{"compound": "NH2N adsorbed on Ni(111)", "method": "rev-vdW-DF2", "shortest N–Ni bond length between adsorbate and surface [angstrom]": 1.83, "nitrogen–nitrogen bond length in the adsorbate [angstrom]": 1.35, "N–H bond length in the adsorbate [angstrom]": 1.02}